{"formula": "reaction Ru(cymene)(tmm)* → Ru(tmm)* + cymene* on Ru(0001) precovered with 10.1 H per nm²", "case": "1.59 nm² cell, cymene: p-cymene, tmm: trimethylenemethane", "xc": "harmonic transition-state theory on r²SCAN+rVV10//rev-vdW-DF2", "remark": "the same calculation in rev-vdW-DF2 missed its lab check on clean surfaces' barriers; the search may have missed a lower arrangement of the layer; any barrier to entering the layer is left out; DFT didn't follow the whole path; may be too fast, as any rise to the separated fragments isn't counted", "log10 of the reactive sticking probability at 300 °C, assuming no blocking by the layer": 0.0}